Calculated properties

* CdHgPCl in Pmm2, biaxially strained by +2.4% in the (010) plane: DFT-PBE (remark: doubtful) direction-averaged hole mass mh (harmonic mean) 0.509 m_0
* TiSiC2 in P3m1, (0001) biaxial strain, ε∥ = +1.5%, ε⊥ = 0: r2SCAN+rVV10 direction-averaged hole mass mh (harmonic mean) 0.399 m_0, E_strain 7.256 meV per atom, average in-plane stress (tensile positive) 6.742 GPa
* Sr2SnTiO6 in Pmm2: mBJ (remark: doubtful) direction-averaged hole mass mh (harmonic mean) 1.323 m_0
* ScTaO4 in I-4m2: DFT-r2SCAN direction-averaged hole mass mh (harmonic mean) 1.798 m_0
* BaSrZrHfO6 in F-43m: DFT-PBE (remark: doubtful) direction-averaged hole mass mh (harmonic mean) 1.210 m_0
* Mo2STe3 in Imm2, (010) biaxial strain, ε∥ = +1%, ε⊥ = 0: rev-vdW-DF2 direction-averaged hole mass mh (harmonic mean) 1.467 m_0, E_strain 2.365 meV per atom, average in-plane stress (tensile positive) 1.700 GPa
* Hf3Si3N8 in P-6: mBJ (remark: doubtful) direction-averaged hole mass mh (harmonic mean) 3.572 m_0
* YScIn2N4 in Fmmm: vdW-DF direction-averaged hole mass mh (harmonic mean) 0.518 m_0